## Hf4Ni2Ga5 (P2/m)
r²SCAN results
interband contribution to ε2 at 3 eV: 18
interband contribution to ε2 at 5 eV: 10